{"compound": "Cu(iPr-amd) adsorbed on Al-terminated θ-CuAl2(001) precovered with 16.4 H per nm²", "system": "1.83 nm² cell, iPr-amd: N,N'-diisopropylacetamidinate", "method": "rev-vdW-DF2", "remark": "this method missed its lab check on clean surfaces; the surface itself rearranges; the layer rearranges into a higher form than its reference, and a lower one may exist; may include a further rebuilding of the surface", "E_ads (negative if bound) [eV]": -4.17, "adsorption energy relative to that on the clean surface (positive = destabilized) [eV]": 0.14}